Simulation summary

| compound | symmetry | case | method | result |
|---|---|---|---|---|
| ZrWSi | Pnma | (100) slab, 10.4 Å thick | DFT-PBEsol | near-Fermi-level density of states (DOS, window half-width ≈ 0.2 eV) 0.671 states/eV per atom |
| YPd2Sb | P6_3/mmc | (10-10) slab, 11.7 Å thick | r²SCAN+SOC | theoretical band gap Eg 0.00 eV |